DFT results

When a free-standing rock-salt (Fm-3m) ZnO(100) slab with 8 cation layers (4 adsorbed H2O per face in a 2×2 cell (36 Å²)) is calculated with r2SCAN+rVV10 (remark: not checked against measurements), the mean bond length in cation layer 1 (counted from the surface, mean of both faces) is 2.098 Å, the mean bond length in cation layer 2 (counted from the surface, mean of both faces) is 2.112 Å, the mean bond length in cation layer 3 (counted from the surface, mean of both faces) is 2.133 Å and the mean bond length in cation layer 4 (counted from the surface, mean of both faces) is 2.128 Å.

When a free-standing α-PbO2-type (Pbcn) GeO2(100) slab with 6 cation layers (indexed with a = 4.3 Å, b = 5.3 Å, c = 4.8 Å, coverage of 1 HF per 25 Å² on each surface) is calculated with r2SCAN+rVV10 (remark: not checked against measurements), the mean bond length in cation layer 1 (counted from the surface, mean of both faces) is 1.847 Å, the mean bond length in cation layer 2 (counted from the surface, mean of both faces) is 1.885 Å and the mean bond length in cation layer 3 (counted from the surface, mean of both faces) is 1.891 Å.

We ran r2SCAN+rVV10 on I41/amd TiO2 (anatase) as a freestanding (100) slab 8 cation layers thick (2×1 cell, 2 × (3 O replaced by 2 N) on each face per 72 Å² cell) (remark: not checked against measurements) and found that its mean bond length in cation layer 1 (counted from the surface, mean of both faces) is 1.874 Å, its mean bond length in cation layer 2 (counted from the surface, mean of both faces) is 1.926 Å, its mean bond length in cation layer 3 (counted from the surface, mean of both faces) is 1.959 Å and its mean bond length in cation layer 4 (counted from the surface, mean of both faces) is 1.943 Å.